First-principles data

Calculations on reacted MoOCl4 (split into Cl3MoO (on O and Ti) and Cl (on Ti)) on bare, unpassivated (101) surface of the anatase polymorph of TiO2 (surface concentration Γ = 0.86 nm⁻²) with r2SCAN on r2SCAN+rVV10 geometries (remark: other products may be lower) yield a shift of the vacuum level by the adsorbate (relative to the adsorbate-free surface) of 0.49 eV.